First-principles data

Within HSE06, B1 CdS is found to have a calculated band gap of 1.25 eV. Experimentally, CdS (β) has a band gap of 2.5 eV (single crystal).

monoclinic ordered Sn0.5Si0.25Ge0.25O2 in Pm was studied in GW (G₀W₀@PBEsol), where its calculated band gap equals 2.85 eV.

Within HSE06, rock-salt ScN in Fm-3m is found to have a calculated band gap of 0.86 eV. Experimentally, it has a band gap of 0.9 eV.

Within PBE, tetragonal GeCu2O4 in I-42m is found to have a calculated band gap of 0.00 eV.